Calculated properties

Within ωB97M-V/SMD//B3LYP-D4, the aqueous cleavage of the Si-Si bond of SiH-Si at a corner of a ten-atom cage cut from silicon and capped with H, as on a (111) face (a cluster model of silicon) by HF2⁻ with NH4⁺ (3 further explicit waters, etchant at 1 mol/L, its parts already together, associative path) (remark: this method missed its lab check; no saddle was found, so a constrained structure stands in for it) is found to have a free energy of the second transition state (Si–Si bond breaking) with respect to the isolated reactants at 25 °C of 115.4 kJ/mol. Within r2SCAN-D4/SMD//B3LYP-D4, aqueous-phase scission of the germanium–oxygen bond in Ge(SiH₃)₃-OH (a molecular model for SiGe) by the F⁻ ion (associative pathway, 3 additional explicit waters, etchant concentration 1 mol/L) (remark: this method missed its lab check; in ωB97M-V/SMD it lies below a neighboring minimum, so is no barrier from that side) is found to have a TS2 free energy referenced to the free reactants (H-transfer step, T = 25 °C) of 60.1 kJ/mol and a ΔG(TS3, Ge–O cleavage + H transfer) vs. separated reactants at 25 °C of 69.2 kJ/mol. Within LC-ωPBE-D3(BJ)/SMD//B3LYP-D4, the aqueous cleavage of the Si-Si bond of SiH3-SiH3 (a cluster model of silicon) by F⁻ (1 further explicit water, etchant at 1 mol/L, associative path) (remark: this method missed its lab check; no saddle was found, so a constrained structure stands in for it; in ωB97M-V/SMD it lies below a neighboring minimum, so is no barrier from that side; with so few waters the separated reactants lie too high, so the etchant seems too reactive) is found to have a free energy of the second transition state (Si–Si bond breaking) with respect to the isolated reactants at 25 °C of 63.9 kJ/mol. Within PBE0-D3(BJ)/SMD//B3LYP-D4, the aqueous cleavage of the Si-O bond of Si(C(CH3)3)(OH)2-OSiH3 (a cluster model of a low-k film or a silane's monolayer) by HF (3 further explicit waters, etchant at 1 mol/L, associative path) (remark: this method missed its lab check; in ωB97M-V/SMD it lies below a neighboring minimum, so is no barrier from that side) is found to have a TS2 free energy referenced to the free reactants (H-transfer step, T = 25 °C) of 66.7 kJ/mol and a G(TS3, Si-O breaking) − ΣG(isolated reactants) at 25 °C of 64.4 kJ/mol. aqueous H₃PO₄ etching of the Hf–O bond of Hf(OH)₃-OZr(OH)₃ (cluster model of doped/mixed HfO₂) (3 additional explicit waters, etchant concentration 1 mol/L, via initial coordination of the entering group to the metal) was studied in ωB97M-V/SMD//B3LYP-D4 (remark: this method missed its lab check; in ωB97M-V/SMD it lies below a neighboring minimum, so is no barrier from that side; a structure keeps a stray imaginary mode; includes the metal's uptake of water; the metal may hold too few waters; forms with a further bridge, which can be much lower, were left out), where its TS2 free energy referenced to the free reactants (H-transfer step, T = 25 °C) equals -114.2 kJ/mol. Within PBE0-D3(BJ)/SMD//B3LYP-D4, the aqueous cleavage of the Si-O bond of Si(OH)2-O in the ring Si(OH)2O(SiH2O) (a cluster model of strained SiO2) by two HF (with 3 extra water molecules treated explicitly, 1 mol L⁻¹ preassembled etchant, via an associative pathway) (remark: this method missed its lab check; in ωB97M-V/SMD it lies below a neighboring minimum, so is no barrier from that side) is found to have a ΔG‡ of TS2 (Si–O scission with 3 H transfers, 25 °C) measured from the separated reactants of -12.5 kJ/mol. the tin silicate model compound Si(OH)₃-OSn(OH)₃ undergoing Si–O cleavage by H₃PO₄ in aqueous medium (associative pathway, 3 additional explicit waters, etchant concentration 1 mol/L) was studied in ωB97M-V/SMD//B3LYP-D4 (remark: this method missed its lab check; in ωB97M-V/SMD it lies below a neighboring minimum, so is no barrier from that side; includes the metal's uptake of water; the metal may hold too few waters; forms with a further bridge, which can be much lower, were left out), where its TS2 free energy referenced to the free reactants (H-transfer step, T = 25 °C) equals -19.0 kJ/mol and its ΔG(TS4) vs. separated reactants (H transfer, 25 °C) equals -2.7 kJ/mol. Within LC-ωPBE-D3(BJ)/SMD//B3LYP-D4, the aqueous cleavage of the Si-As bond of SiH2(OH)-AsH2 (a cluster model of arsenic-doped silicon) by HF2⁻ with NH4⁺ (with 3 extra water molecules treated explicitly, 1 mol L⁻¹ preassembled etchant, via an associative pathway) (remark: this method missed its lab check; in ωB97M-V/SMD it lies below a neighboring minimum, so is no barrier from that side) is found to have a relative Gibbs energy of TS2 (Si-As cleavage and H transfer, 25 °C, separated reactants = 0) of 41.7 kJ/mol.